## InAl₂N₃ (No. 36)
r2SCAN results
spontaneous polarization Ps: 122 μC cm⁻²
upper-bound estimate of the polarization reversal barrier Eb: 194 meV/atom
polar well depth ΔE per atom (upper bound): 194 meV/atom
upper bound on the theoretical polarization switching field: 38.6 MV/cm
energy of the nonpolar reference structure relative to the polar phase: 194 meV/atom

## Cu₂C₃N₃H₃I₂ (No. 36), mobile electrons
HSE06 + spin-orbit coupling results
maximum S²σ/τ at 300 K: 6.7 ×10¹⁰ W/(m K² s)
maximum S²σ/τ at 600 K: 11 ×10¹⁰ W/(m K² s)
maximum S²σ/τ at 900 K: 11 ×10¹⁰ W/(m K² s)

## ordered Ge₀.₅Si₀.₅S₂ (No. 82), at 600 K
r2SCAN results
frequency at which the normalised accumulated lattice thermal conductivity reaches 50%: 54 cm-1
frequency at which the normalised accumulated lattice thermal conductivity reaches 90%: 123 cm-1

## ordered PbZr₀.₅Ti₀.₅O₃ (No. 160)
r2SCAN results
remark: has imaginary modes; without LO-TO splitting
maximum zone-center phonon frequency (no LO-TO splitting): 802 cm-1

## Dy₃NiGaSe₇ (No. 173), at 600 K
r2SCAN results
frequency at which the normalised accumulated lattice thermal conductivity reaches 50%: 28 cm-1
frequency at which the normalised accumulated lattice thermal conductivity reaches 90%: 72 cm-1

## Mn2TaO5 (Cmcm)
r2SCAN+U results
remark: has imaginary modes; without LO-TO splitting
maximum zone-center phonon frequency (no LO-TO splitting): 821 cm-1

## radium fluoride (No. 225), mobile electrons
HSE06 + spin-orbit coupling results
thermopower at 300 K for a doping level of 1e+18 cm⁻³: -384 μV K⁻¹
thermopower at 300 K for a doping level of 1e+19 cm⁻³: -195 μV K⁻¹
thermopower at 300 K for a doping level of 1e+20 cm⁻³: -59 μV K⁻¹

## lanthanum orthotellurate (No. 19), at 600 K
r2SCAN results
intragrain lattice thermal conductivity along a for a grain size of 100 nm: 1.5 W/m-K
phonon thermal conductivity in the b direction inside one 100 nm grain: 1.4 W/m-K
intragranular κ_lat along the c axis (grain size 100 nm): 1.4 W/m-K

## Ba₂GaGeN (No. 11), mobile electrons
HSE06 + spin-orbit coupling results
thermopower at 600 K for a doping level of 1e+18 cm⁻³: 29 μV K⁻¹
thermopower at 600 K for a doping level of 1e+19 cm⁻³: -319 μV K⁻¹
thermopower at 600 K for a doping level of 1e+20 cm⁻³: -185 μV K⁻¹
thermopower at 600 K for a doping level of 1e+21 cm⁻³: -54 μV K⁻¹

## CuGa₅S₈ (No. 111), valence-band holes
r2SCAN + spin-orbit coupling results
thermopower at 900 K for a doping level of 1e+18 cm⁻³: 772 μV K⁻¹
thermopower at 900 K for a doping level of 1e+19 cm⁻³: 584 μV K⁻¹
thermopower at 900 K for a doping level of 1e+20 cm⁻³: 385 μV K⁻¹
thermopower at 900 K for a doping level of 1e+21 cm⁻³: 185 μV K⁻¹

## La₄O₄S₃ (No. 38), at 600 K
r2SCAN results
lattice thermal conductivity along the a axis: 3.2 W/m-K
b-direction phonon thermal conductivity kph: 3.8 W/m-K
lattice thermal conductivity along the c axis: 1.8 W/m-K

## BaMnPtO₆ (No. 149), at 300 K
r2SCAN results
50% thermal conductivity accumulation frequency at 100 nm grain size: 70 cm-1
90% thermal conductivity accumulation frequency at 100 nm grain size: 221 cm-1

## ordered Cd₀.₅Zn₀.₅Te (No. 160)
HSE06 + spin-orbit coupling results
S (undoped, τ ∝ 1/DOS, 900 K): -774 μV K⁻¹

## ilmenite-type lithium niobate, mobile electrons
r2SCAN + spin-orbit coupling results
thermopower at 600 K for a doping level of 1e+18 cm⁻³: -843 μV K⁻¹
thermopower at 600 K for a doping level of 1e+19 cm⁻³: -645 μV K⁻¹
thermopower at 600 K for a doping level of 1e+20 cm⁻³: -446 μV K⁻¹
thermopower at 600 K for a doping level of 1e+21 cm⁻³: -248 μV K⁻¹

## LaTiO2N (I212121)
HSE06 results
optical permittivity ε_opt: 6.87
refraction index: 2.62
double refraction: 0.391
reflectance R (hν < Eg): 0.200
electronic dipole polarizability: 9.71 Å³ per formula unit

## In(IO3)3 (R-3)
r2SCAN+rVV10 and r2SCAN results
frequency of the most intense IR-active phonon: 704 cm-1
integrated IR intensity (strongest peak): 2155 km/mol
sum of infrared (IR) band intensities: 7864 km/mol
maximum polar LO phonon wavenumber: 846 cm-1